Compound & Case & Functional & Remark & ⟨ICOHP⟩ of H–O bonds, added H bound to 1 O [eV] & ICOBI_avg (H–O) for added H with 1 H–O bonds \\
\hline
HCl/hydroxylated m-HfO$_2$(001), θ(HCl) = 5.7 nm⁻², bridging OH before adsorption 7.6 nm⁻² & A = 1.05 nm² per surface cell & r2SCAN+rVV10 & a rebuilt layer, which a real surface needn't reach; from a provisional projection & -8.96 & 0.73 \\
a rearranged form of amorphous SiO2 with free OH, after adsorbing 0.7 HCl per nm² & 1.45 nm² cell & r2SCAN+rVV10 & a rebuilt layer, which a real surface needn't reach; from a provisional projection; one patch of a glass that a learned potential made & -9.30 & 0.78 \\
hydroxylated rutile SnO2(110), with 4.7 terminal OH and 4.7 bridging OH per nm², after adsorbing 0.8 HF per nm² & A = 1.29 nm² per surface cell & r2SCAN+rVV10 & from a provisional projection; sensitive to the slab's thickness & -9.23 & 0.81 \\
rearranged model of OH-containing a-InGaZnO$_4$ with HF adsorbed at an areal density of 0.9 nm⁻² & A = 1.16 nm² per surface cell & r2SCAN+rVV10 & from a provisional projection; one patch of a glass that a learned potential made & -9.21 & 0.80 \\
initially bare amorphous Al2O3, after adsorbing 7.2 HF per nm² & 1.11 nm² cell & r2SCAN+rVV10 & a rebuilt layer, which a real surface needn't reach; from a provisional projection; one patch of a glass that a learned potential made & -9.24 & 0.76 \\
initially bare monoclinic ZrO2(-111), after adsorbing 5.3 HCl per nm² & 1.33 nm² cell & r2SCAN+rVV10 & a rebuilt layer, which a real surface needn't reach; from a provisional projection & -8.90 & 0.72 \\
hydroxylated wurtzite ZnO(0001) with 5.6 bridging OH per nm², after adsorbing 5.5 HF per nm² & A = 1.08 nm² per surface cell & r2SCAN+rVV10 & a rebuilt layer, which a real surface needn't reach; from a provisional projection; the polar slab has an unscreened field & -9.04 & 0.71 \\
β-Ga$_2$O$_3$(010) prehydroxylated to 5.8 terminal and 5.8 bridging OH per nm² and then covered with 4.4 adsorbed HF per nm² & A = 1.37 nm² per surface cell & r2SCAN+rVV10 & from a provisional projection & -8.54 & 0.72 \\
HBr/MgO(100) (0.7 molecules nm⁻² adsorbed on the clean surface) & A = 1.41 nm² per surface cell & r2SCAN+rVV10 & from a provisional projection & -8.67 & 0.67 \\
(111) surface of cubic bixbyite In$_2$O$_3$, initially clean, following adsorption of 3.4 HCl nm⁻² & A = 1.78 nm² per surface cell & r2SCAN+rVV10 & from a provisional projection & -9.09 & 0.78 \\
a rearranged form of hydroxylated hexagonal La2O3(0001), with OH, after adsorbing 0.8 HCl per nm² & 1.20 nm² cell & r2SCAN+rVV10 & from a provisional projection & -9.24 & 0.79 \\
initially clean anatase TiO$_2$(101) after adsorption of 3.4 HCl/nm² & A = 1.16 nm² per surface cell & r2SCAN+rVV10 & from a provisional projection & -9.22 & 0.76 \\
initially bare bixbyite Y2O3(111), after adsorbing 0.5 HCl per nm² & 1.94 nm² cell & r2SCAN+rVV10 & from a provisional projection & -9.35 & 0.82 \\